{"compound": "TiPtAu", "system": "thin (001)-oriented layer, ~8 Å thick, indexed on the ordered crystal's axes", "method": "DFT-LDA", "vacuum work function [eV]": 5.41}
{"compound": "orthorhombic PtSi", "space_group": "#62", "system": "Cu_Pt defect, 1 out of 16", "method": "r²SCAN", "ΔE_sub [eV]": 1.61}
{"compound": "(110)-oriented tetragonal Hf4ZrC5 surface", "space_group": "#139", "system": "slab thickness = 4.6 Å", "method": "GGA-PBEsol", "E_surf [J m⁻²]": 2.04}
{"compound": "(100)-oriented tetragonal HfPt2Cu surface", "space_group": "#139", "system": "slab thickness = 5.9 Å", "method": "PET-MAD-S 1.6 (machine-learned potential)", "E_surf [J m⁻²]": 2.32}
{"compound": "SrAl2Te4", "system": "thin (100)-oriented layer, thickness: approx. 12 Å, indexing: ordered cell, substitution: Se for outermost Te", "method": "GGA-PBEsol", "ionization potential [eV]": 5.44}
{"compound": "cubic RuPdAs", "space_group": "#216", "method": "GGA-PBEsol", "V/N [Å3/atom]": 15.6}
{"compound": "Li4WO5", "space_group": "P-1", "system": "Co substituting for Li (site 2 of 5), 1 in 16", "method": "r²SCAN", "net spin magnetic moment per cell [μ_B]": 2, "maximum local spin moment [μ_B]": 2.104}
{"compound": "orthorhombic Ti4C3O", "space_group": "#65", "system": "V_C[0] defect (site 1 of 2), simulation box of 32 atoms", "method": "r²SCAN", "D(E) averaged from about 0.4 eV below to about 0.4 eV above EF [states/eV per atom]": 0.341}
{"compound": "trigonal Hf4ZrSe5Te5", "space_group": "#156", "method": "SCAN+rVV10", "D(E) averaged from about 0.4 eV below to about 0.4 eV above EF [states/eV per atom]": 0.214}
{"compound": "monoclinic Pb3Sn2S2Te3", "space_group": "#8", "method": "PET-OMAD-S (machine-learned potential)", "shear modulus (VRH average) [GPa]": 22.30, "Young's modulus (Voigt–Reuss–Hill average) [GPa]": 57.68, "VRH Poisson's ratio": 0.293, "isotropic aggregate VP [km/s]": 3.209, "vt (polycrystal) [km/s]": 1.735, "Debye temperature (elastic) [K]": 187.1}
{"compound": "Co2Sn3", "space_group": "P63/mmc", "system": "(0001) surface, 12.6 Å film", "method": "optB88-vdW", "vacuum work function [eV]": 4.17}
{"compound": "cubic ZrNbV4", "space_group": "#216", "system": "Sc_Zr defect, 1 out of 4", "method": "mBEEF", "ΔE_sub [eV]": 0.84}
{"compound": "Co3Ni2O8", "space_group": "C2/m", "method": "vdW-DF", "remark": "doubtful: it includes the strain energy of another functional's geometry", "ΔHf [eV per atom]": -1.07}
{"compound": "monoclinic La8CoCu2", "space_group": "#12", "system": "Ni_Cu defect, 1 out of 6", "method": "BEEF-vdW", "D(E) averaged from about 0.4 eV below to about 0.4 eV above EF [states/eV per atom]": 1.275}
{"compound": "cubic La3LuAl4O12", "space_group": "#229", "method": "HSE", "electron effective mass [m_e]": 0.45}
{"compound": "monoclinic Au4Mg2SiGeS6Se2", "space_group": "#8", "method": "PET-MAD-S 1.6 (machine-learned potential)", "shear modulus (VRH average) [GPa]": 16.92, "Young's modulus (Voigt–Reuss–Hill average) [GPa]": 44.78, "highest Gamma-point phonon wavenumber of the calculated cell [cm⁻¹]": 490.4, "E_mix (ref. Au2MgSiS3Se and Au2MgGeS3Se, both Cm) [meV atom⁻¹]": 0.912, "VRH Poisson's ratio": 0.323, "isotropic aggregate VP [km/s]": 3.300}
{"compound": "(111)-oriented antifluorite K2Po surface", "system": "slab thickness = 4.8 Å", "method": "TASK", "remark": "doubtful: the result may have an error that comes from the set-up or the analysis", "computed band-gap energy [eV]": 3.10}
{"compound": "monoclinic Rb5H3Cl2", "space_group": "#12", "method": "GGA-PBEsol", "shear modulus (VRH average) [GPa]": 8.05, "Young's modulus (Voigt–Reuss–Hill average) [GPa]": 20.21, "VRH Poisson's ratio": 0.255, "isotropic aggregate VP [km/s]": 2.958, "vt (polycrystal) [km/s]": 1.697}
{"compound": "monoclinic CuAg3Cd2Ge2S4Se4", "space_group": "#5", "method": "HSE", "E_mix (ref. Cu2CdGeS2Se2 and Ag2CdGeS2Se2, both Fmm2) [meV atom⁻¹]": 6.014}
{"compound": "tetragonal Ta3Te2", "space_group": "#139", "method": "rMS-RPBEl", "D(E) averaged from about 0.2 eV below to about 0.2 eV above EF [states/eV per atom]": 0.485}
{"compound": "(100)-oriented orthorhombic Mn4GaAl surface", "space_group": "#65", "system": "slab thickness = 3.9 Å", "method": "HSE", "magnetic moment per atom [Bohr magnetons per atom]": 2.48}
{"compound": "monoclinic Sn2Ge3Si7", "space_group": "#6", "system": "Ge_Si[0] defect (site 4 of 7), 24-site supercell, all Δμ = 0 relative to the elemental phases", "method": "r²SCAN", "formation energy E_f [eV]": -0.09}
{"compound": "(100)-oriented tetragonal Y5PtS4 surface", "space_group": "#139", "system": "slab thickness = 7.8 Å", "method": "GGA-PBEsol", "E_surf [J m⁻²]": 1.25}
{"compound": "(100)-oriented tetragonal CuAuSn surface", "space_group": "#139", "system": "slab thickness = 4.1 Å", "method": "MACE-MPA-0 (machine-learned potential)", "E_surf [J m⁻²]": 0.67}